formula, space group, case, functional, remark, result
AlBP₂, #12, "germanium-for-phosphorus substitution (next to 1 B), 12.5% Ge doping", PW91, -, density of states within about 0.4 eV of the Fermi level 0.081 states/eV per atom
TiNiSi₂, #123, "palladium-for-nickel substitution, 25% Pd doping", DFT-LDA, -, density of states within about 0.4 eV of the Fermi level 0.485 states/eV per atom
HfZrCN, #156, -, DFT (PBE), -, density of states within about 0.4 eV of the Fermi level 0.307 states/eV per atom
Hf₅NbC₆, #164, "tungsten-for-niobium substitution, substitution level 1/4", r2SCAN+D3(BJ), -, density of states within about 0.4 eV of the Fermi level 0.190 states/eV per atom
Ca3VCAs2, P-6m2, -, PW91, -, density of states within about 0.4 eV of the Fermi level 0.651 states/eV per atom; spin polarisation near the Fermi level 16.67 %; largest spin moment on one atom 1.825 μB
Hf₇ZrCN₇, #1, -, DFT (PBEsol), -, density of states within about 0.4 eV of the Fermi level 0.235 states/eV per atom
TiWAl4, Amm2, "Hf substituting for Ti, 25% Hf", DFT (PBEsol), -, density of states within about 0.4 eV of the Fermi level 0.558 states/eV per atom
W₃MoSi₈, #12, -, DFT (PBE), -, density of states within about 0.4 eV of the Fermi level 0.135 states/eV per atom
Hf₄NbN₅, #166, "tantalum-for-hafnium substitution (site 1 of 2), 25% Ta doping", DFT (PBEsol), -, density of states within about 0.4 eV of the Fermi level 0.313 states/eV per atom
Pt3Ni5Si8, Cm, "neutral Si vacancy (site 2 of 6), 32-atom cell", r2SCAN meta-GGA, -, density of states within about 0.4 eV of the Fermi level 0.284 states/eV per atom
Cu₂AgSn, #225, -, optB88-vdW, -, density of states within about 0.4 eV of the Fermi level 0.220 states/eV per atom
W₂MoReSe₈, -, ultrathin sheet, r2SCAN meta-GGA, doubtful, density of states within about 0.4 eV of the Fermi level 0.257 states/eV per atom; spin polarisation near the Fermi level 47.71 %
Ta2WMoC4, Amm2, "neutral Ta vacancy (site 1 of 2), 24-atom cell", r2SCAN meta-GGA, -, density of states within about 0.4 eV of the Fermi level 0.390 states/eV per atom
fluorite-type cobalt disilicide, #225, -, r2SCAN+rVV10, -, density of states within about 0.4 eV of the Fermi level 0.340 states/eV per atom
TiNb2AlC2, P3m1, -, DFT (PBEsol), -, density of states within about 0.4 eV of the Fermi level 0.339 states/eV per atom
RbSrAu₁₀, #191, -, rev-vdW-DF2, doubtful, density of states within about 0.4 eV of the Fermi level 0.328 states/eV per atom
bcc wolfram, -, -, r2SCAN+rVV10, -, density of states within about 0.4 eV of the Fermi level 0.408 states/eV per atom
W₅Mo₃, #12, -, DFT-LDA, -, density of states within about 0.4 eV of the Fermi level 0.545 states/eV per atom
Pd4Se3S5, R3, -, DFT (PBEsol), -, density of states within about 0.4 eV of the Fermi level 0.549 states/eV per atom
AuAg₉In₂, #123, "platinum-for-silver substitution (site 3 of 4), 11.1% Pt doping", DFT (PBEsol), -, density of states within about 0.4 eV of the Fermi level 0.318 states/eV per atom
NiAs-type scandium monotelluride, #194, "sulfur-for-tellurium substitution, biaxial ε_∥ = +1% on (0001), 25% S", DFT-LDA, -, density of states within about 0.4 eV of the Fermi level 0.730 states/eV per atom
InAu₃O₂, #51, -, PW91, -, density of states within about 0.4 eV of the Fermi level 0.181 states/eV per atom
Ga₃Al₃N₅P, #156, "neutral gallium vacancy (site 1 of 3), 36-atom simulation cell", SCAN, -, density of states within about 0.4 eV of the Fermi level 0.218 states/eV per atom
AgNiAu₂Sn₂, #63, -, WC, -, density of states within about 0.4 eV of the Fermi level 0.519 states/eV per atom